DFT results

Formula & System & Functional & Remark & Result \\
\hline
KCl(001) with a Pt$_3$Sn(111) overlayer & - & r²SCAN+rVV10 & - & interfacial spacing d 2.63 Å \\
SnS on HfSeS & - & r²SCAN+rVV10 with HSE06 band edges & this method failed a lab check: barrier for holes & ΔE$_v$ (HfSeS relative to SnS) -0.825 eV \\
NiSi$_2$(110) with a Tl(0001) overlayer & - & r²SCAN+rVV10 & - & work of interfacial separation per unit area 1.28 J/m²; adhesion work (no more than twice the surface energy of the metal) 0.94 J/m²; angle of contact 0 °; interfacial spacing d 2.65 Å \\
ZnTiO$_3$(0001) with an Ir(111) overlayer & - & r²SCAN+rVV10 with HSE06 band edges & - & electron Schottky barrier 2.45 eV \\
Y in place of Ti at the interface of C49-TiSi2(010) on Si(001) & 1.69×10¹⁴ per cm² & r²SCAN & a lone dopant may differ; an idealized interface; this method failed its lab check & electron barrier height 0.36 eV; p-type SBH 0.42 eV \\
monoclinic LiTa$_3$O$_8$(010)/tetragonal Cs$_2$HgO$_2$(001) stack & - & r²SCAN+rVV10 & - & interface separation energy 0.25 J/m²; minimum interfacial distance 3.04 Å; interface dipole potential 1.84 eV \\
rhombohedral Sr$_3$V$_2$O$_8$(0001)/tetragonal Sr$_3$SiO$_5$(110) & - & r²SCAN+rVV10 with HSE06 band edges & - & ΔE$_v$ (Sr$_3$V$_2$O$_8$ relative to Sr$_3$SiO$_5$) -1.58 eV; ΔE$_c$ (Sr$_3$V$_2$O$_8$ relative to Sr$_3$SiO$_5$) -1.96 eV \\
junction between β-(Al$_{0.25}$Ga$_{0.75}$)$_2$O$_3$ and β-(Al$_{0.625}$Ga$_{0.375}$)$_2$O$_3$, strained to β-Al$_{0.25}$Ga$_{1.75}$O$_3$ (010) & - & a dielectric-dependent hybrid with spin–orbit coupling & - & ΔE$_c$ (β-(Al0.625Ga0.375)2O3 relative to β-(Al0.25Ga0.75)2O3) 0.810 eV; computed band gap of β-(Al0.25Ga0.75)2O3 5.513 eV; computed band gap of β-(Al0.625Ga0.375)2O3 6.448 eV \\
cubic GeTe(100) covered by cubic LaZn(100) & - & r²SCAN+rVV10 with HSE06 band edges & this method failed a lab check: a barrier's change between two metals on one substrate & electron Schottky barrier 0.34 eV; hole Schottky barrier -0.06 eV \\
Ti$_2$Ga on a c-BN(110) substrate & - & r²SCAN with HSE06 band edges & this method failed its lab check & electron Schottky barrier 3.28 eV; hole Schottky barrier 2.51 eV \\
junction between InAlP (In fraction 0.125) and AlGaP (Al fraction 0.125), strained to GaP (001) & - & HSE06 with spin–orbit coupling & - & ΔE$_c$ (Al$_{0.125}$Ga$_{0.875}$P relative to In$_{0.125}$Al$_{0.875}$P) 0.479 eV; ΔE$_v$ (In$_{0.125}$Al$_{0.875}$P relative to Al$_{0.125}$Ga$_{0.875}$P) -0.342 eV; computed band gap of In$_{0.125}$Al$_{0.875}$P 2.093 eV; computed band gap of Al$_{0.125}$Ga$_{0.875}$P 2.230 eV \\
AgMg(110) on PtCoO2(01−12) (delafossite structure) & - & r²SCAN+rVV10 & this method failed its lab check & work of interfacial separation per unit area 2.25 J/m²; adhesion work (no more than twice the surface energy of the metal) 2.18 J/m²; angle of contact 0 ° \\
cubic Pd(110)/cubic CrN(100) stack & - & r²SCAN+rVV10 & - & minimum interfacial distance 2.17 Å; interface dipole potential 1.24 eV \\
tetragonal MgF$_2$(110)/cubic CdS(110) stack & - & r²SCAN+rVV10 & - & interface separation energy 0.32 J/m²; minimum interfacial distance 2.34 Å; interface dipole potential 0.11 eV \\
trigonal Ta$_2$C(0001)/cubic Be$_2$C(111) stack & - & r²SCAN+rVV10 & this method failed a lab check: work of separation & interface separation energy 4.58 J/m² \\
rhombohedral Ni$_3$C(10$\bar{1}$4)/cubic AlAs(110) stack & - & r²SCAN+rVV10 & - & minimum interfacial distance 2.28 Å; interface dipole potential -0.30 eV \\